Compound & Case & Theory & Remark & Migration energy barrier for 3D percolation [eV] \\
\hline
BAs & Zn migration by the interstitial mechanism, zinc-blende, charge 0 & RPA+ on r2SCAN's orbitals & In r2SCAN a form with the displaced host atom further from the guest, or the host further rearranged, lies up to 0.3 eV below the lowest compact form; this method missed its lab check & 0.72 \\